Computed values

formula  space group  theory  result
anti-Ruddlesden-Popper Ca$_{4}$Sb$_{2}$O  I4/mmm  r²SCAN+rVV10  ΔE$_{f}$ -1.88 eV per atom
Ti$_{3}$Cu$_{4}$Al$_{2}$(01-13) surface  P-3m1  r2SCAN meta-GGA  electron work function 4.44 eV